Computed values

Formula, Space group, System, Method, Remark, (+/0) donor level above the valence band [eV], (+/0) donor level below the conduction band [eV]
4H-carborundum, "P6₃mc, No. 186", "Sc substitutional on Si next to an O substitutional on C, hk configuration, C(h) and Si(k) sites, total magnetic moment 0 μ_B for q = +1 and 1 μ_B for q = 0", HISS, this method missed its lab check, 2.78, 0.90